Simulation summary

MACE-MPA-0 (machine-learned potential) gives Rb2O6IBr (Cm, No. 8) a lowest zone-center optical phonon frequency (negative if imaginary) of 45.93 cm⁻¹.

DFT (PBE) predicts that AsAlN2 (P3m1) (remark: doubtful: the gap is so narrow that the bands may be crossed or inverted) has a computed smallest direct gap of 0.557 eV.

DFT (PBEsol) predicts that CoPtSi4 (R-3m, No. 166) has a D(E) averaged from about 0.4 eV below to about 0.4 eV above EF of 0.218 states/eV per atom.

MACE-MPA-0+D3(BJ) (machine-learned potential) predicts that Hf2TiSnS8 (Cm) (+3% biaxial strain in the (100) plane) has a strain-induced change in total energy of 18.60 meV per atom and a mean in-plane normal stress in the tension-positive convention of 4.483 GPa.

TPSS predicts that Cd3SeTe2 (C222, No. 21) (remark: doubtful: it includes the strain energy of another functional's geometry) has an E_form of -0.38 eV per atom.

PET-MAD-S 1.6 (machine-learned potential) predicts that Ta5TiC6 (C2/m, No. 12) has an E_form of -0.81 eV per atom.

MACE-MPA-0 (machine-learned potential) gives SRO (SrRuO3) (Imma, No. 74) a relative energy E_rel (reference: I4/mcm structure) of -2.71 meV per atom.

As measured, NbN (phase not stated) has a formation enthalpy of -59 kcal/mol (298 K). SCAN predicts that anti-NiAs-type niobium nitride (remark: doubtful: it includes the strain energy of another functional's geometry) has an E_form of -1.34 eV per atom.

DFT (PBE) predicts that BaPbZr2O6 (P4/mmm, No. 123) has a volume per atom of 14.9 Å³/atom.

PET-MAD-S 1.6 (machine-learned potential) gives Sr3Zr3In2N2 (P-4m2, No. 115) a volume per atom of 22.7 Å³/atom.

PBE+D3(BJ) gives TaWMo2Se8 (Pmm2, No. 25) (+0.75% isotropic strain within the (010) plane) a volume per atom of 20.3 Å³/atom.

DFT (PBEsol) predicts that HfZrCSe (R3m) (+1.2% biaxial strain in the (0001) plane) has a lattice parameter a of 3.475 Å, a cell parameter along the c axis of 18.55 Å, a density of 9.262 g/cm3, an average nearest-neighbor distance of 2.423 Å, a distance from selenium to the closest atom in its first coordination shell of 2.772 Å and a d_max from Se to its first coordination shell of 2.807 Å.

HSE06 hybrid DFT gives Na2MnF6 (Fm-3m, No. 225) a net magnetization of 0.33 μB/atom.

r2SCAN meta-GGA predicts that Sb4AlP5 (R3m) (remark: doubtful: the gap is so narrow that the bands may be inverted) has a hole effective mass mh* harmonically averaged over directions of 1.236 m_0.

DFT (PBEsol) gives LiSbO2 (C2/c, No. 15) a conduction-band effective mass of 0.59 m_0.

DFT (PBE) gives Ca8ZnCdO10 (R-3m, No. 166) a volume per atom of 13.7 Å³/atom.